Simulation summary

tetragonal TaFePt₂(1 0 0) slab (I4/mmm, #139), 7.7 Å thick
functional: v2-sregTM
work function: 4.86 eV

orthorhombic Pd₂PtGe₂(0 1 0) slab (Cmc2₁, #36), 6.8 Å thick
functional: HSE06
work function: 4.46 eV

TiPdIn, film, in (101̄0) orientation,, thickness ≈ 8 Å, Ga substituted for the outermost In
functional: TM
work function: 4.87 eV

tetragonal SrPdAgSi₂(1 0 0) slab (I4̄m2, #119), 8.7 Å thick
functional: vdW-DF3-opt2
work function: 4.03 eV

tetragonal IrRhNi₂(1 0 0) slab (I4̄m2, #119), 7.2 Å thick
functional: LDA
work function: 5.52 eV

tolbachite (CuCl₂), 2D sheet, 2-layer
functional: rev-vdW-DF2
work function: 6.72 eV

trigonal Ni₆Cu₃Sn₂Sb(101̄0) slab (P3̄m1, #164), 10.8 Å thick
functional: PBEsol
work function: 4.68 eV

Hf₂CoNi₆, film, in (001) orientation,, thickness ≈ 12 Å, indices referred to the ordered cell, Pt substituted for the outermost Ni
functional: TM
remark: doubtful
work function: 5.29 eV

Ir₄Co, film, in (0001) orientation,, roughly 11 Å in thickness, corresponding to a {111} face of the cubic parent
functional: LDA
work function: 5.83 eV

hexagonal Mn₅Co(101̄0) slab (P6̄2m, #189), 14.7 Å thick
functional: PBEsol
work function: 4.37 eV

tetragonal Rh₂ZnIn₂(1 0 0) slab (P4/mbm, #127), 6.5 Å thick
functional: PBEsol
work function: 4.34 eV

trigonal MnHfSb₂(101̄0) slab (P3̄m1, #164), 10.3 Å thick
functional: HSE06
work function: 4.81 eV

Fr2BiF6, (10-11) film, about 8 Å thick (on the ordered crystal's own axes)
functional: PBEsol
work function: 6.14 eV

Ca2AgIn (Fm-3m), (110) surface, 7.9 Å film
functional: r2SCAN
work function: 3.32 eV

orthorhombic RhPd₅(0 1 0) slab (Cmmm, #65), 11.6 Å thick
functional: r2SCAN
work function: 5.02 eV

Ti5RhSb2 (I4/mcm), (101) surface, 11.5 Å film
functional: r2SCAN
work function: 3.82 eV

tetragonal MnAuAg(1 1 0) slab (I4mm, #107), 7.1 Å thick
functional: r2SCAN
work function: 4.42 eV

Ta5Ru6Ni (Immm), (001) surface, 19.1 Å film
functional: r2SCAN
work function: 4.75 eV

tetragonal CoAu₂Zn₅(1 0 0) slab (I4/mmm, #139), 7.9 Å thick
functional: HSE06
remark: doubtful
work function: 4.24 eV

tetragonal YNi₂Cu₄(1 0 1) slab (I4/mmm, #139), 3.8 Å thick
functional: mBEEF
work function: 4.67 eV

hexagonal HfPdSi(101̄0) slab (P6̄2m, #189), 13.2 Å thick
functional: rev-vdW-DF2
work function: 4.31 eV

hexagonal V₂Fe₃Si(101̄0) slab (P6₃/mmc, #194), 4.0 Å thick
functional: r2SCAN+rVV10
remark: doubtful
work function: 4.28 eV

tetragonal Cu₂Bi₂O₂SSe (P4mm, #99), 2D sheet, 1-layer slab
functional: LDA
remark: doubtful
work function: 5.86 eV

Ni2CuSb (Fm-3m), (110) surface, 10.4 Å film
functional: r2SCAN
work function: 4.67 eV